Computed values

| compound | space group | system | method | lowest zone-centre optic mode frequency (negative when imaginary) [cm-1] |
|---|---|---|---|---|
| ordered Si0.5Ge0.5 | #25 | biaxial ε∥ = +1.5%, (001) plane | r2SCAN meta-GGA | 79.30 |
| MgSc2C2 | #187 | biaxial ε∥ = -0.5%, (0001) plane | DFT (PBE) | 102.6 |
| Sb2Se2Te | #166 | biaxial ε∥ = +1%, (0001) plane | PBE+D3 | 55.97 |
| ordered CdSe0.5Te0.5 | #156 | - | SevenNet-l3i5 (machine-learned potential) | 30.28 |